Calculated properties

Task: estimate the r2SCAN+rVV10 result for the reaction N-AlH2(NEtMe2)* + NH3 → N-AlH(NH2)(NEtMe2)* + H2 (co-reactant's ligand exchange; following N-H* + AlH3(NEtMe2) → N-AlH2(NEtMe2)* + H2; the grafted Al is bonded to one N and two NH2 of the surface) on NH2/H-terminated AlN(10-10) (one NH2 per surface Al, one H per surface N) (computational cell spanning 0.93 nm^2) (remark: a ligand had already left the adsorbed group, unlike in the equation; the reference surface relaxed to a lower form; the starting fragment isn't quite the equation's).
Answer: highest occupied level of the slab (before the step, relative to vacuum) -5.25 eV, lowest unoccupied level of the slab (before the step, relative to vacuum) -1.16 eV, highest occupied level of the slab (after the step, with any gaseous product gone, relative to vacuum) -5.04 eV and lowest unoccupied level of the slab (after the step, with any gaseous product gone, relative to vacuum) -0.98 eV

Q: What does r2SCAN+rVV10 give for the reaction N-Zr(NMe2)3* + N2H4 → N-Zr(NMe2)2(NHNH2)* + HNMe2 (co-reactant's ligand exchange; following N-H* + Zr(NMe2)4 → N-Zr(NMe2)3* + HNMe2; the grafted Zr is bonded to one NH and one NH2 of the surface) on β-Si3N4(0001) terminated with 6.0 NH2 and 6.0 NH groups per nm² (computational cell spanning 1.50 nm^2)?
A: The highest occupied level of the slab (after the step, with any gaseous product gone, relative to vacuum) is -4.21 eV, the lowest unoccupied level of the slab (after the step, with any gaseous product gone, relative to vacuum) is -0.95 eV and the change in the cell's outward dipole (after the step, with any gaseous product gone, from the surface before the step) is 0.18 e Å.

Task: estimate the r2SCAN+rVV10 result for the reaction O-H* + B(NMe2)3 → O-B(NMe2)2* + HNMe2 (first ligand exchange) on hydroxylated α-cristobalite SiO2(101) (single silanols, 4.9 OH/nm²) (computational cell spanning 1.63 nm^2).
Answer: highest occupied level of the slab (before the step, relative to vacuum) -8.31 eV, lowest unoccupied level of the slab (before the step, relative to vacuum) -1.59 eV and change in the cell's outward dipole (at the transition state, from the surface before the step) 1.06 e Å

Q: What does HSE06//r2SCAN+rVV10 give for single-layer MoS2 after substitution of 8.6 S/nm² by Cl (in-plane supercell area: 1.40 nm2) (remark: a rebuilt layer, which a real surface needn't reach)?
A: The highest occupied level of the slab (relative to vacuum) is -5.29 eV and the lowest unoccupied level of the slab (relative to vacuum) is -4.24 eV.